C₅H₄N₂O₃Te₂ (P-1) | rVV10 (remark: doubtful: the cell isn't fully relaxed) | lowest optical phonon at the zone centre (negative if imaginary) 37.78 cm⁻¹
Hf₂Ir₂Co₂InSn (P-4m2) | r2SCAN | density of states within about 0.2 eV of the Fermi level 0.249 states/eV per atom | spin polarisation near the Fermi level 96.02 % | largest spin moment on one atom 1.534 μB
V₃Te₂Se₄ (Cm), +2% uniaxial strain along [010] | TASK | density of states within about 0.2 eV of the Fermi level 0.436 states/eV per atom
Co₆HfTaTiSi₆ (Fmm2), at 15 GPa | r2SCAN | density of states within about 0.4 eV of the Fermi level 0.428 states/eV per atom